1. a Si dangling bond (backed by two Si and one O) near the interface of Al2O3 on Si(001), 0.6 Å into the Si from interface 2, the lower (001) face of Si against Al2O3, total charge 0, reaction: Si-H → bare Si + H on a nearby anion: r²SCAN (remark: one path at one site in one model; the same calculation in HSE06 missed its lab check) forward barrier 2.08 eV, reverse barrier 0.30 eV, reaction energy (final less initial state) 1.78 eV